Calculated properties

When Mg30MnNbO32 (P4/mmm) is calculated with r²SCAN+U, the magnitude of e²qQ/h at the Nb site is 2.93 MHz and the maximum niobium nuclear quadrupole resonance (NQR) frequency is 0.488 MHz.

We ran r²SCAN+U on Sr2MnGaO5 (Fmmm) and found that its magnitude of e²qQ/h at the Mn site is 9.95 MHz, its maximum manganese nuclear quadrupole resonance (NQR) frequency is 2.79 MHz, its electric field gradient V_zz at Ga is -9.84 ×10²¹ V/m², its EFG asymmetry parameter η at the Ga site is 0.62, its magnitude of e²qQ/h at the Ga site is 40.7 MHz and its maximum gallium nuclear quadrupole resonance (NQR) frequency is 21.6 MHz.

We ran r²SCAN on Sc3Mg3IrGe2 (P-62m) and found that its magnitude of e²qQ/h at the Mg site is 4.95 MHz, its maximum magnesium nuclear quadrupole resonance (NQR) frequency is 1.43 MHz, its electric field gradient V_zz at Ge is -2.72 ×10²¹ V/m², its EFG asymmetry parameter η at the Ge site is 0.00, its magnitude of e²qQ/h at the Ge site is 12.9 MHz and its maximum germanium nuclear quadrupole resonance (NQR) frequency is 2.15 MHz.

When ScNi2Al5 (I4/mmm) is calculated with r²SCAN, the magnitude of e²qQ/h at the Ni site is 5.05 MHz and the maximum nickel nuclear quadrupole resonance (NQR) frequency is 2.53 MHz.

We ran r²SCAN on Tm3Ni6Al2 (Im-3m) and found that its magnitude of e²qQ/h at the Al site is 8.09 MHz and its maximum aluminum nuclear quadrupole resonance (NQR) frequency is 2.43 MHz.

When K2HgMnCl6 (P-1) is calculated with r²SCAN+U+rVV10, the magnitude of e²qQ/h at the Mn site is 3.05 MHz and the maximum manganese nuclear quadrupole resonance (NQR) frequency is 0.904 MHz.

When C20H15NS (P21) is calculated with r²SCAN+rVV10, the magnitude of e²qQ/h at the S site is 27.4 MHz and the maximum sulfur nuclear quadrupole resonance (NQR) frequency is 14.3 MHz.

We ran r²SCAN on ScMg4 (I4/m) and found that its magnitude of e²qQ/h at the Mg site is 2.53 MHz and its maximum magnesium nuclear quadrupole resonance (NQR) frequency is 0.759 MHz.